First-principles data

Ti₂FeIr₂AgAl₂ (space group P4̄m2, tetragonal) | r²SCAN | V_zz(Ag) 1.54 ×10²¹ V/m² | η of the EFG at Ag 0.00 | V_zz(Al) -0.39 ×10²¹ V/m² | η of the EFG at Al 0.36 | magnitude of e²qQ/h at the Al site 1.37 MHz | highest pure quadrupole resonance frequency of aluminum 0.402 MHz
Fe2NbTe3 (space group P21/m) | r2SCAN+rVV10 | 5p-projected electron count per Te site in the occupied bands 4.3 | band center ε_5p − E_F of occupied Te states -3.33 eV
TbFe₂B₂ (space group I4/mmm, tetragonal) | r²SCAN | total moment (4f moments not included) 0.00 μB per formula unit
Y₃Al₁₁ (space group Immm, orthorhombic) | r²SCAN | small-sphere absorption in water over the 400–700 nm range 9.9 μm²/μm³ | small-sphere absorption in water over the 700–1350 nm range 3.5 μm²/μm³